{"formula": "CH2C* + O* -> CHC* + OH* on Ru (10-15)", "xc": "optB88-vdW//rev-vdW-DF2", "remark": "not checked against measurements", "reaction energy with each species adsorbed separately [eV]": -0.10}
{"formula": "decomposition of surface-bound MoO2 to surface-bound MoO and oxygen adatom on Mo(321)", "xc": "r2SCAN+rVV10//rev-vdW-DF2", "remark": "this method puts whole depositions too far uphill", "reaction energy with each species adsorbed separately [eV]": 0.07}